{"compound": "InGaZnO4 (amorphous, quench rate = 3 K/ps)", "system": "In atom (bonded to 6 O; 3.92 Å from the defect) (the higher in coupling of 2 such) at an O vacancy holding one H (charge +1; as H on metal; the missing O was bonded to 2 In and 1 Ga; nearest metals Ga at 1.8 Å, In at 2.0 Å, In at 2.4 Å, Zn at 3.2 Å and Zn at 3.3 Å)", "method": "DFT (r2SCAN)", "remark": "such values missed their lab check, which had only other elements; a learned potential made the glass", "C_Q(¹¹⁵In) [MHz]": 230, "asymmetry parameter η of the electric field gradient tensor": 0.34}